Computed values

compound, symmetry, method, spin splitting ΔEVB [meV], valence-band spin-splitting coefficient α [eV Å], CB spin splitting [meV], SOC-induced spin-splitting parameter α (conduction band) [eV Å]
MgPa2O6, No. 58, r2SCAN with spin–orbit coupling, 0.00, 0.00, 0.00, 0.00
Ca4HfN4, P-1, r2SCAN with spin–orbit coupling, 0.00, 0.00, 0.00, 0.00